Interstitial Li in anatase TiO2 [I41/amd] was studied in HSE06, where its d_NN(Li–O) at q = +1 equals 1.87 Å.

Within DD-RSH-CAM, interstitial Li in ZnInGaO4 [R3m] is found to have a d_NN(Li–O) at q = +1 of 1.94 Å.